Computed values

hydroxylated α-cristobalite SiO2(101) (single silanols, 4.9 OH/nm²), band of the S-H stretch of SH bonded to Hf (one mode per cell) at the reacting site after the step O-HfCl3* + H2S → O-HfCl2(SH)* + HCl (earlier: HfCl4 binds at O-H and loses Cl as HCl), slab model with a cell area of 1.6 nm²; DFT-PBEsol (remark: the product may have lower forms); mean internuclear distance r of the bonds taking part in the stretch 1.357 angstrom